Computed values

1. tetragonal Fe4 Sc1 Si2 [P4₂/mnm], (001)-oriented surface, 5.6-Å-thick slab: HSE06 electronic DOS in a window of about ±0.2 eV centered on the Fermi energy 0.365 states/eV per atom, spin polarization ratio near the Fermi energy 8.91 %, largest local spin magnetic moment μ_spin 2.943 μB
2. trigonal C2 P2 Ti3 V1 [P3m1]: MGGAC electronic DOS in a window of about ±0.2 eV centered on the Fermi energy 0.431 states/eV per atom
3. Ge1 Mn1 Zr1, (001) film, approximately 14 Å thick, indexed in the unit cell of the ordered structure: r²SCAN electronic DOS in a window of about ±0.2 eV centered on the Fermi energy 0.615 states/eV per atom, spin polarization ratio near the Fermi energy -15.63 %, largest local spin magnetic moment μ_spin 2.735 μB
4. hexagonal O1 Sc2 Zr1 [P6₃/mmc], (11-20)-oriented surface, 6.3-Å-thick slab: HISS electronic DOS in a window of about ±0.2 eV centered on the Fermi energy 0.618 states/eV per atom
5. tetragonal Ba2 Bi3 O2 Sr4 [I4/mmm], (101)-oriented surface, 14.9-Å-thick slab: r²SCAN electronic DOS in a window of about ±0.2 eV centered on the Fermi energy 0.597 states/eV per atom
6. O1 Sc2, (101) film, t ≈ 12 Å, outermost Sc atoms replaced with Lu: PBEsol electronic DOS in a window of about ±0.2 eV centered on the Fermi energy 0.935 states/eV per atom
7. trigonal Al6 Co1 Cu2 Rh1 [P3m1], (11-20)-oriented surface, 4.1-Å-thick slab: HSE03 (remark: doubtful) electronic DOS in a window of about ±0.2 eV centered on the Fermi energy 0.415 states/eV per atom
8. CaY2Zn2 [P4/mbm], (101) surface, 11.8 Å film: PBEsol electronic DOS in a window of about ±0.2 eV centered on the Fermi energy 1.200 states/eV per atom
9. trigonal Cu1 Ni1 Sb2 [P-3m1], (11-20)-oriented surface, 8.1-Å-thick slab: PBEsol electronic DOS in a window of about ±0.2 eV centered on the Fermi energy 0.443 states/eV per atom
10. Ba3Ca [P-6m2], (11-20) surface, 4.2 Å film: LDA (remark: doubtful: a label or description may not fit the structure that was computed) electronic DOS in a window of about ±0.2 eV centered on the Fermi energy 1.908 states/eV per atom
11. monoclinic Cu1 S2 Sb1 [C2/c]: PBEsol electronic DOS in a window of about ±0.2 eV centered on the Fermi energy 0.214 states/eV per atom
12. tetragonal In4 Pd1 Y5 [P4/mmm]: optB88-vdW electronic DOS in a window of about ±0.2 eV centered on the Fermi energy 0.594 states/eV per atom